Simulation summary

Compound; Symmetry; Theory; Formation energy [eV/atom]
In2Al3N2As3; R3m; MACE-MPA-0 (machine-learned potential); -0.22
LiCuO2; C2/m; MACE-MPA-0 (machine-learned potential); -1.23